{"compound": "isolated Co adatom on Ta(110) with 25% Pt in the top layer", "method": "r2SCAN+rVV10", "remark": "the added element's arrangement is assumed", "closest Ta separation at the diffusion saddle point (lowest-barrier hop) [Å]": 2.40, "adatom height at the transition state of the easiest hop, relative to the clean surface's outermost atom [Å]": 1.90, "Bader charge in the transition state (TS) of the easiest hop [e]": -0.37, "size of the adatom's Hirshfeld spin moment at the activated state of the easiest hop [Bohr magnetons]": 1.85}